DFT results

## amorphous In-Zn oxide (In:Zn = 2:1), In atom (bonded to 6 O; 3.32 Å from the defect) at an O vacancy holding one H (charge -1; as H on metal; the missing O was bonded to 3 In; nearest metals In at 1.7 Å, In at 1.9 Å, In at 2.2 Å, In at 3.3 Å and In at 3.7 Å)
r2SCAN results
remark: not checked against measurements; a learned potential made the glass; it may ionize in a larger cell; metals trap two of the electrons, and in HSE06 such forms are almost never as stable as charge +1; without the cell's charged background, about 0.2 eV higher per unit of positive charge; with the core hole its sign may differ
initial-state In 1s binding-energy shift (relative to its element's mean in the defect-free film): 0.01 eV
initial-state In 1s binding-energy shift (relative to the same atom without the defect): -0.10 eV